Computed values

Task: estimate the rev-vdW-DF2 result for an ordered monolayer of the alkyne C6H10 (R-C≡CH → RCC* + ½ H2, R = butyl) on clean Ir(111) (4.49 molecules per nm², 2 per cell) (remark: not checked against measurements).
Answer: work function of the uncoated surface 5.79 eV

Task: estimate the PBEsol on HSE06 geometries result for an O vacancy (charge +2; 5.6 Å into the amorphous ZrO2 from the interface; nearest its centre are O at 1.7 Å, Zr at 2.5 Å and O at 2.6 Å) in a stack of amorphous ZrO2 on amorphous Al2O3 (remark: atoms' shifts narrowly missed their lab check; one small model of the interface; includes a wider rearrangement of the stack).
Answer: initial-state O 1s binding-energy shift caused by the defect (one atom 1.7 Å from the defect's centre) -0.05 eV, initial-state Zr 3d binding-energy shift caused by the defect (one atom 2.5 Å from the defect's centre) 0.09 eV, initial-state O 1s binding-energy shift caused by the defect (one atom 2.6 Å from the defect's centre) 0.33 eV, initial-state Zr 3d binding-energy shift caused by the defect (mean over 2 atoms 2.6 Å from the defect's centre) 0.19 eV, initial-state O 1s binding-energy shift caused by the defect (mean over 2 atoms 2.8 Å from the defect's centre, the lower in value of 2 sorts there) 0.18 eV and initial-state O 1s binding-energy shift caused by the defect (one atom 2.8 Å from the defect's centre, the higher in value of 2 sorts there) 0.39 eV

Task: estimate the LAK with a full core hole on r2SCAN geometries result for an O atom (neighbours Ga at 1.89 Å (which has 4 O), Ga at 1.89 Å (4 O), In at 2.27 Å (5 O), Zn at 2.43 Å (5 O)) in amorphous phase of In-Ga-Zn-O with 1:4:1 cation stoichiometry (defect-free, quenched sample 2, 1 eV broadening, energy scale calibrated to ZnO's measured peak) (remark: such values missed their lab check; a learned potential made the glass).
Answer: onset of the O K-edge absorption (where the cross-section reaches 0.25 Mb) 532.70 eV, centroid of the O K-edge absorption (over 528 to 548 eV) 538.27 eV and peak energy of the O K-edge absorption (the only peak) 534.7 eV

Q: What does r2SCAN ΔSCF on r2SCAN+rVV10 geometries give for a W atom (bonded to 6 C) of intact adsorbed W(CO)6 on bare m-HfO₂(-111) surface (coverage 0.76 per nm²) (remark: its lab check passed, but had no case like this; its calibration, in a metal, may not carry over; less sure for a transition metal in a compound)?
A: The core-level W 4f7/2 binding energy (from the vacuum level of the adsorbate-free surface, calibrated to one measured line) is 36.60 eV.